Zn4GaAl5S12 (space group P1) was studied in HSE06, where its average volume per atom equals 21.8 Å³ per atom.